First-principles data

According to optB88-vdW//r²SCAN+rVV10, tetrakis(dimethylamido)hafnium adsorbed on a full inhibitor layer of (dimethylamino)dimethyl(octyl)silane (bound by SiMe2(nOct)(NMe2) + H* → SiC10H23* + C2H7N; 2.8 per nm²), less one molecule per cell, on OH-terminated amorphous SiO<sub>2</sub> (4.1 OH nm⁻²) (1.45 nm² cell) (remark: not checked against measurements; a better pose may have been missed; one patch of a glass that a learned potential made; the reference layer relaxed to a lower form; the slab has a lower form) has a molecular E<sub>ads</sub>, negative for exothermic adsorption of -1.16 eV.